We ran r²SCAN with HSE06 band edges on Ba3Al on an a-SiO2 substrate (remark: a learned potential made the glass; doubtful) and found that its hole barrier is 6.44 eV.
We ran HSE06 + spin-orbit coupling on the In0.125Al0.875N/gallium nitride heterojunction, pseudomorphic on ZnO(0001) (remark: this method failed a lab check: barrier for holes) and found that its hole barrier from the first layer into the second is -0.417 eV.